First-principles data

## scheelite-type ZrGeO$_4$
Boltzmann equation in r2SCAN results
ratio of coherence conductivity κ$_c$ to total lattice thermal conductivity κ$_L$ at 300 K (BTE with the r2SCAN functional): 2.93 %
κ$_L$ anisotropy (max/min) at 300 K from the r²SCAN phonon BTE: 1.59
smallest principal value of the lattice thermal conductivity tensor at 300 K from the Boltzmann transport equation with r²SCAN: 9.53 W/(m·K)
average frequency-normalised phonon broadening at 300 K at the r2SCAN level: 1.1 %
isotropic average of the lattice thermal conductivity tensor at 300 K (Boltzmann transport, r2SCAN meta-GGA): 13.27 W/(m·K)

## monoclinic BaSr$_2$Y$_2$Cu$_2$PtO$_{10}$ in No. 8
r2SCAN+U results
maximum local moment m$_{max}$: 0.64 μB
magnetisation μ$_{0M}$: 0.00 T
energy gain of the FM state over the most stable alternative spin configuration: -3 meV per magnetic atom